DFT results

PBEsol ΔSCF on r2SCAN geometries predicts that the (Al_{Zr} + Hf_{Zr}) complex in monoclinic ZrO2 (P2_1/c) (charge -1, atom: O with 1 Al at 1.86 Å, 1 Zr at 2.03 Å and 1 Hf at 2.14 Å, 1.9 Å from the defect) (remark: such values missed their lab check) has an O 1s XPS chemical shift vs. the equivalent site in the defect-free crystal of -0.21 eV and a ΔE_B(O 1s) relative to the perfect-crystal O site average of -0.44 eV. r2SCAN ΔSCF gives the (Ga_{Al} + Si_{Al}) complex in α-Al2O3 (charge -1, atom: O with 1 Si at 1.79 Å and 2 Al at 1.82 to 1.86 Å, 1.8 Å from the defect) (remark: such values missed their lab check) a change in oxygen 1s binding energy from its perfect-crystal value of -0.68 eV, an initial-state contribution to the O 1s core-level shift relative to the perfect crystal of -0.49 eV and a final-state term of the O 1s CLS (referenced to the defect-free bulk) of -0.19 eV. r2SCAN ΔSCF on HSE06 geometries gives an O atom (bonded to 1 H at 1.01 Å, 1 Zn at 1.99 Å and 2 Hf at 2.13 to 2.66 Å; bonded to the added H; 0.4 Å into the amorphous HfO2 from the interface) at a Zn vacancy with added H (charge -1; 1.4 Å into the amorphous InGaZn4O7 from the interface) in a stack of amorphous HfO2/amorphous InGaZn4O7 heterostructure (remark: atoms' shifts narrowly missed their lab check; one small model of the interface; includes a wider rearrangement of the stack; the passivant doesn't stay bonded at the defect) an O 1s chemical shift relative to the same atom in the absence of the defect of 1.35 eV. HSE06 ΔSCF gives an O atom (bonded to 2 Si at 1.63 to 1.64 Å with an angle of 127°; 2.4 Å from the defect's centre; 2.3 Å into the amorphous SiO2 from the interface at the C face (000-1) of 4H-SiC) at an O vacancy (charge 0; 1.5 Å into the amorphous SiO2 from the interface at the C face (000-1) of 4H-SiC) in a stack of nitrided SiO2 layer on the basal faces of 4H-SiC (remark: atoms' shifts narrowly missed their lab check; one small model of the interface) an O 1s chemical shift relative to the same atom in the absence of the defect of -0.20 eV. LAK ΔSCF on r2SCAN geometries gives an O atom (of a hydroxyl; neighbours In at 2.25 Å (which has 5 O), In at 2.27 Å (5 O), In at 2.51 Å (7 O); H at 0.979 Å; 0.98 Å from the defect) at interstitial H (charge +1; as a hydroxyl; nearest metals Zn at 2.5 Å, In at 2.5 Å, In at 2.8 Å, In at 2.9 Å and Ga at 2.9 Å) in amorphous In-Ga-Zn oxide (In:Ga:Zn = 3:1:2) (remark: a learned potential made the glass; without the cell's charged background, about 0.2 eV higher per unit of positive charge) a ΔBE(O 1s) relative to the O mean in the defect-free film of 1.63 eV. r2SCAN ΔSCF predicts that a hydroxyl's O at an O vacancy holding two H (charge +2) in Ga2O3 with an amorphous structure (remark: a learned potential made the glass; without the cell's charged background, about 0.2 eV higher per unit of positive charge) has a mean O 1s core-level binding-energy shift over 8 sites (relative to the O mean in the defect-free film) of 1.40 eV, an O 1s binding energy minus its mean over O atoms in the defect-free film, lowest of 8 sites of 0.73 eV and an O 1s chemical shift with respect to the average O 1s binding energy in the defect-free film, highest of 8 sites of 2.06 eV. PBEsol ΔSCF on HSE06+D3(BJ) geometries gives an O atom (bonded to 4 Hf at 2.11 to 2.27 Å; 2.6 Å from the defect's centre; 5.0 Å into the amorphous HfO2 from the interface) at an O vacancy (charge 0; 6.4 Å into the amorphous HfO2 from the interface) in a stack of HfO2 (amorphous) on WSe2 (monolayer) (remark: atoms' shifts narrowly missed their lab check; one small model of the interface) an O 1s chemical shift relative to the same atom in the absence of the defect of -0.05 eV, an O 1s ΔBE, initial-state part (with defect minus without, same atom) of 0.07 eV and a screening part of the defect-induced O 1s core-level shift (same atom, with vs. without the defect) of -0.12 eV. PBEsol ΔSCF on r2SCAN+rVV10 geometries predicts that an O atom (bonded to C and Si, and to Hf of the surface; one of 2 alike) of intact adsorbed Si(OEt)4 on fluorinated m-HfO2(-111) slab with 18.3 F atoms per nm² of surface (coverage 0.76 per nm²) (remark: not checked against measurements; the surface is metastable, as it has a lower form; a bond of the surface opens) has an O 1s core-level shift (CLS) referenced to O bonded to C and Si in gas-phase tetraethoxysilane of 2.31 eV. LAK ΔSCF on r2SCAN geometries predicts that an O atom (of a hydroxyl; neighbours Zn at 1.97 Å (which has 5 O), In at 2.18 Å (5 O); H at 0.974 Å; 0.97 Å from the defect) at interstitial H (charge -1; as a hydroxyl; nearest metals Zn at 2.5 Å, In at 2.6 Å, In at 2.6 Å, In at 2.7 Å and In at 3.1 Å) in In-Zn-O in the amorphous phase (In:Zn at. ratio 5:1) (remark: a learned potential made the glass; it may ionize in a larger cell; metals trap two of the electrons, and in HSE06 such forms are almost never as stable as charge +1; includes a lasting rearrangement of the glass; without the cell's charged background, about 0.2 eV higher per unit of positive charge) has a ΔBE(O 1s) relative to the O mean in the defect-free film of 0.83 eV. PBEsol ΔSCF on HSE06 geometries gives an O atom (bonded to 1 Si at 1.64 Å and 2 Hf at 2.26 to 2.33 Å; 2.6 Å from the defect's centre; 1.0 Å into the amorphous HfO2 from the interface) at interstitial H (charge -1; 1.5 Å into the amorphous SiO2 from the interface) in a stack of amorphous HfO2 on amorphous SiO2 (remark: atoms' shifts narrowly missed their lab check; one small model of the interface) an O 1s chemical shift relative to the same atom in the absence of the defect of -0.02 eV, an O 1s ΔBE, initial-state part (with defect minus without, same atom) of 0.18 eV and a screening part of the defect-induced O 1s core-level shift (same atom, with vs. without the defect) of -0.20 eV. HSE06 ΔSCF on r2SCAN+rVV10 geometries predicts that an O atom (in C6H15O3Si; bonded to C and Si; one of 3 alike) of reacted Si(OEt)4 (split into C6H15FO3Si (with F from the slab, with no bond to the surface) and C2H5O (on Si)) on Si(100)-(2×1):F with F–Si–Si–F dimers (coverage 0.85 per nm²) (remark: not checked against measurements; other products may be lower) has an O 1s core-level shift (CLS) referenced to O bonded to C and Si in gas-phase tetraethoxysilane of 0.08 eV. PBEsol ΔSCF on r2SCAN geometries predicts that the (Zr_{La} + H_{i}) complex in hexagonal La2O3 (charge 0, on the O site with 4 La at 2.37 to 2.45 Å, atom: O with 1 Zr at 2.20 Å and 5 La at 2.62 to 3.24 Å, 2.2 Å from the defect) (remark: such values missed their lab check) has an O 1s XPS chemical shift vs. the equivalent site in the defect-free crystal of 0.40 eV and a ΔE_B(O 1s) relative to the perfect-crystal O site average of 0.14 eV. HSE06 ΔSCF on r2SCAN geometries predicts that an O atom (neighbours Zn at 1.98 Å (which has 4 O), Zn at 2.00 Å (4 O), Zn at 2.03 Å (4 O), Zn at 2.04 Å (4 O)) in Ga-Zn-O in the amorphous phase (Ga:Zn at. ratio 1:5) (defect-free, quenched sample 4) (remark: not checked against measurements; a learned potential made the glass) has a ΔBE(O 1s) relative to the O mean in the defect-free film of 0.18 eV. LAK ΔSCF on r2SCAN geometries predicts that an O atom (neighbours Ga at 1.86 Å (which has 4 O), Ga at 1.87 Å (4 O), Ga at 1.92 Å (4 O); 3.98 Å from the defect) at an O vacancy holding one H (charge +1; as H on metal; the missing O was bonded to 2 Ga and 1 Zn; nearest metals Ga at 1.7 Å, Zn at 2.0 Å, Ga at 2.5 Å, Zn at 2.9 Å and Ga at 3.1 Å) in Ga-Zn-O in the amorphous phase (Ga:Zn at. ratio 2:1) (remark: not checked against measurements; a learned potential made the glass; includes a lasting rearrangement of the glass; without the cell's charged background, about 0.2 eV higher per unit of positive charge) has a ΔBE(O 1s) relative to the O mean in the defect-free film of 0.44 eV. HSE06 ΔSCF predicts that an O atom (bonded to 3 Al at 1.79 to 1.82 Å; 2.6 Å from the defect's centre; 5.3 Å into the amorphous Al2O3 from the other interface) at an O vacancy with added N (charge 0; spin moment 1 μB; 5.2 Å into the amorphous Al2O3 from the interface) in a stack of amorphous Al2O3/amorphous InGa3Zn2O8 heterostructure (remark: atoms' shifts narrowly missed their lab check; one small model of the interface; the mean of any spin-split line; includes a wider rearrangement of the stack) has an O 1s chemical shift relative to the same atom in the absence of the defect of -0.10 eV. HSE06 ΔSCF on r2SCAN geometries gives an O atom (neighbours Ga at 1.83 Å (which has 4 O), Zn at 1.93 Å (5 O), In at 2.27 Å (6 O); H at 2.24 Å; 2.24 Å from the defect) at an O vacancy with one H 2.9 Å away (charge -1; as H on metal; the missing O was bonded to 2 Ga and 1 Zn; the metals nearest to the vacant site are In at 2.1 Å, In at 2.1 Å, Zn at 2.2 Å, Zn at 3.3 Å and Ga at 3.4 Å) in amorphous In-Ga-Zn oxide (In:Ga:Zn = 2:1:2) (remark: not checked against measurements; a learned potential made the glass; it may ionize in a larger cell; metals trap two of the electrons, and in HSE06 such forms are almost never as stable as charge +1; includes a lasting rearrangement of the glass; without the cell's charged background, about 0.2 eV higher per unit of positive charge) a ΔBE(O 1s) relative to the O mean in the defect-free film of -0.76 eV. LAK ΔSCF on r2SCAN geometries gives an O atom (of a hydroxyl; neighbours Ga at 1.95 Å (which has 5 O), In at 2.18 Å (6 O), In at 2.51 Å (5 O); H at 0.982 Å; 0.98 Å from the defect) at interstitial H (charge -1; as a hydroxyl; nearest metals Ga at 2.5 Å, In at 2.6 Å, In at 2.7 Å, In at 3.0 Å and In at 3.2 Å) in amorphous In-Ga-Zn-O (In:Ga:Zn = 2:3:1) (remark: a learned potential made the glass; it may ionize in a larger cell; metals trap two of the electrons, and in HSE06 such forms are almost never as stable as charge +1; without the cell's charged background, about 0.2 eV higher per unit of positive charge) a ΔBE(O 1s) relative to the O mean in the defect-free film of 1.56 eV. LAK ΔSCF on r2SCAN geometries predicts that an O atom (bonded to 2 Al at 1.77 to 1.87 Å and 1 W at 2.53 Å; bonded to the added W; 4.6 Å into the amorphous Al2O3 from the electrode's outer plane) at W on Al's site (2.4 Å into the amorphous Al2O3 from the electrode's outer plane) in a stack of amorphous Al2O3 capacitor with W(110) electrodes and 6.2 excess O atoms per nm² (remark: atoms' shifts narrowly missed their lab check; one small model of the interface; the stack has a lower, rebuilt form; includes a wider rearrangement of the stack) has an O 1s chemical shift relative to the same atom in the absence of the defect of -2.21 eV. r2SCAN ΔSCF gives an O atom (neighbours Ga at 1.83 Å (which has 4 O), Ga at 1.94 Å (4 O), In at 2.08 Å (5 O); 2.47 Å from the defect) at interstitial H (charge -1; as H on metal; nearest metals Ga at 1.6 Å, In at 2.0 Å, Ga at 2.7 Å, In at 2.7 Å and Ga at 3.3 Å) in In-Ga-O in the amorphous phase (In:Ga at. ratio 1:1) (remark: not checked against measurements; a learned potential made the glass; usually not the lowest form at this charge; without the cell's charged background, about 0.2 eV higher per unit of positive charge) a ΔBE(O 1s) relative to the O mean in the defect-free film of -0.08 eV. HSE06 ΔSCF gives an O atom (bonded to 3 Si at 1.76 to 1.78 Å; 4.3 Å from the defect's centre; 3.0 Å into the amorphous SiO2 from the interface) at an O vacancy (charge +2; 4.8 Å into the amorphous SiO2 from the interface) in a stack of amorphous Al2O3 on amorphous SiO2 (remark: atoms' shifts narrowly missed their lab check; one small model of the interface; atoms move off their sites) an O 1s chemical shift relative to the same atom in the absence of the defect of 2.69 eV. HSE06 ΔSCF on r2SCAN geometries gives an O atom (neighbours Ga at 2.11 Å (which has 5 O), In at 2.16 Å (5 O), In at 2.18 Å (5 O), In at 2.20 Å (6 O); 3.09 Å from the defect) at an O vacancy (charge +2; the missing O was bonded to 1 Ga and 2 Zn; nearest metals Zn at 2.1 Å, Ga at 2.1 Å, Zn at 2.9 Å, In at 2.9 Å and Ga at 3.1 Å) in a-InGaZnO4 obtained at a quenching rate of 3 K ps⁻¹ (remark: not checked against measurements; a learned potential made the glass; includes a lasting rearrangement of the glass; without the cell's charged background, about 0.2 eV higher per unit of positive charge) a ΔBE(O 1s) relative to the O mean in the defect-free film of -0.42 eV.